CaSn0.25Zr0.75O3 (Pnma), substitutionally disordered alloy by DFT (r2SCAN) -> mixing energy -2.5 meV/atom, interaction parameter -0.067 eV per shared site, density 4.84 g/cm³, volume above Vegard's law 0.1 %
ScNb0.1Ta0.9O4 (P2/c), substitutionally disordered alloy by DFT (r2SCAN) -> mixing energy 0.0 meV/atom, interaction parameter -0.001 eV per shared site, density 6.68 g/cm³, volume above Vegard's law 0.0 %